Calculated properties

- BiSb3Te6 (C2/m): phonons at Γ and the response to a field (r2SCAN+rVV10) static permittivity entered in the AMSET transport calculation 118.1, effective PO phonon energy ħω_PO 17 meV
- Er5Si3 (P63/mcm): r2SCAN+rVV10 (remark: 4f moments left out) magnetization M 0.00 μB/atom
- Li$_4$Al$_3$Ge$_3$Nb$_5$O$_{25}$ (P1, no. 1): r²SCAN (remark: without LO-TO splitting) maximum zone-center phonon frequency (no LO-TO splitting) 1040 cm-1
- NaC$_6$ (R-3m, no. 166), spin-orbit: if heavy: anisotropic Eliashberg theory in r2SCAN superconducting transition temperature from anisotropic Eliashberg theory in r2SCAN, including any correction for spin-orbit coupling 27.4 K